First-principles data

[transition-state theory on rev-vdW-DF2//r2SCAN+rVV10 (no better than guessing on published processes)] bare W(110) against amorphous Si3N4 having 4.3 NH2 and 4.3 NH sites per nm², initial uptake of MoCl5 after the inhibitor N,N-dimethylaniline (100 Pa; a layer with a one-molecule gap in each cell wherever it stays), precursor at 10 Pa (remark: this method missed its lab check on sticking probabilities; first steps on ideal surfaces, not a film's selectivity; one patch of a glass that a learned potential made; the slab has a lower form; this approach missed its lab check on selectivity; uptake on Si3N4 may be too high; uptake on W(110) may be too high): log10 of the W(110)/Si3N4 uptake rate ratio at 250 °C = 0.0, log10 of the W(110)/Si3N4 uptake rate ratio at 400 °C = 0.5